{"compound": "Zr₂AgZn", "space_group": "P4/mmm, #123", "method": "HSE12s", "bulk elastic modulus [GPa]": 103}
{"compound": "NbPtCuAl", "space_group": "F-43m", "method": "r2SCAN", "bulk elastic modulus [GPa]": 193}
{"compound": "VSn₂I₆", "space_group": "C2/m, #12", "method": "rVV10", "bulk elastic modulus [GPa]": 18}
{"compound": "RuPtCuAl", "space_group": "F4̄3m, #216", "method": "HISS", "bulk elastic modulus [GPa]": 225}
{"compound": "NaCuS", "space_group": "P4/nmm", "method": "PBEsol", "bulk elastic modulus [GPa]": 54}
{"compound": "AuAg", "space_group": "R3̄m, #166", "method": "r2SCAN", "bulk elastic modulus [GPa]": 129}
{"compound": "CdPb₃SSeTe₂", "space_group": "Cm, #8", "method": "PBEsol", "bulk elastic modulus [GPa]": 33}
{"compound": "Cs₂SrFeO₆", "space_group": "Fm3̄m, #225", "method": "PET-OMat-S (machine-learned potential)", "remark": "not the ground state", "bulk elastic modulus [GPa]": 59}
{"compound": "RbCs₂TeH", "space_group": "P4/mmm, #123", "method": "PBEsol", "bulk elastic modulus [GPa]": 13}
{"compound": "Pb₅SnTe₆", "space_group": "C2/m, #12", "method": "PBEsol", "bulk elastic modulus [GPa]": 45}
{"compound": "ZnLa₃O", "space_group": "Pm3̄m, #221", "method": "SG4", "bulk elastic modulus [GPa]": 69}
{"compound": "Ba₂AuN", "space_group": "R3̄m, #166", "method": "MACE-MPA-0 (machine-learned potential)", "bulk elastic modulus [GPa]": 36}
{"compound": "K₂CdGeO₄", "space_group": "I4̄, #82", "method": "PBEsol", "bulk elastic modulus [GPa]": 50}
{"compound": "AuAlSe₂", "space_group": "P4₂/m, #84", "method": "PET-MAD-S 1.6 (machine-learned potential)", "bulk elastic modulus [GPa]": 13}
{"compound": "MgYInSiO₆", "space_group": "R3, #146", "method": "PBEsol", "bulk elastic modulus [GPa]": 167}
{"compound": "ordered Sr₂Sb₀.₅As₀.₅", "space_group": "Cmcm, #63", "method": "MACE-MPA-0 (machine-learned potential)", "bulk elastic modulus [GPa]": 27}
{"compound": "RbLiSeO₄", "space_group": "F4̄3m, #216", "method": "MACE-MPA-0+D3(BJ) (machine-learned potential)", "bulk elastic modulus [GPa]": 39}
{"compound": "Ca₆TiO₈", "space_group": "Fm3̄m, #225", "method": "PBEsol", "bulk elastic modulus [GPa]": 114}
{"compound": "YPd₃Al₂", "space_group": "P6/mmm, #191", "method": "HSE06", "bulk elastic modulus [GPa]": 126}
{"compound": "Ca2SnSe3", "space_group": "P-3m1", "method": "PBEsol", "bulk elastic modulus [GPa]": 53}
{"compound": "Ti3GaC", "space_group": "Pm-3m", "method": "HSE06", "bulk elastic modulus [GPa]": 173}
{"compound": "CdHg2STe2", "space_group": "P3m1", "method": "PET-OMat-S (machine-learned potential)", "bulk elastic modulus [GPa]": 38}
{"compound": "ScBi2S4Br", "space_group": "C2/m", "method": "BEEF-vdW", "bulk elastic modulus [GPa]": 27}
{"compound": "Nb₈Tl", "space_group": "Fmmm, #69", "method": "SevenNet-l3i5 (machine-learned potential)", "bulk elastic modulus [GPa]": 165}
{"compound": "ZrTiCu", "space_group": "P4/mmm, #123", "method": "SevenNet-l3i5 (machine-learned potential)", "bulk elastic modulus [GPa]": 118}
{"compound": "MgTi4SnC2", "space_group": "P-6m2", "method": "PBEsol", "bulk elastic modulus [GPa]": 120}
{"compound": "ZrGaAl2", "space_group": "I4/mmm", "method": "LDA", "bulk elastic modulus [GPa]": 114}
{"compound": "Mn₈C₃N", "space_group": "C2/m, #12", "method": "PBEsol", "bulk elastic modulus [GPa]": 202}
{"compound": "Pd10ZnAg", "space_group": "C2/m", "method": "MACE-MPA-0 (machine-learned potential)", "bulk elastic modulus [GPa]": 139}
{"compound": "Ga₅P₃Se₃", "space_group": "Pmm2, #25", "method": "HSEsol", "bulk elastic modulus [GPa]": 62}
{"compound": "CsRbLi₂Hg₂Se₄", "space_group": "Cmm2, #35", "method": "PET-MAD-S 1.6 (machine-learned potential)", "bulk elastic modulus [GPa]": 18}
{"compound": "Zr₂IClBr₄", "space_group": "Pm, #6", "method": "rVV10", "bulk elastic modulus [GPa]": 16}